Simulation summary

| compound | case | functional | remark | lower bound on the orders of magnitude by which uptake is faster on Ru(0001) than on SiO₂ at 250 °C | upper limit of the log10 uptake-rate ratio Ru(0001)/SiO₂ at 250 °C |
|---|---|---|---|---|---|
| bare Ru(0001) vs. a-SiO₂ (4.1 OH/nm²) | initial uptake of (benzene)(1,3-cyclohexadiene)ruthenium after the inhibitor acetic acid (100 Pa; a full layer wherever it stays), precursor at 10 Pa | transition-state theory on r²SCAN+rVV10 (no better than guessing on published processes) | this method missed its lab check on sticking probabilities; first steps on ideal surfaces, not a film's selectivity; one patch of a glass that a learned potential made; the limits are for a further step that takes 1 s or no time; the slab has a lower form; this approach missed its lab check on selectivity; uptake on Ru(0001) is rough; uptake on SiO2 may be too low | -6.6 | -4.7 |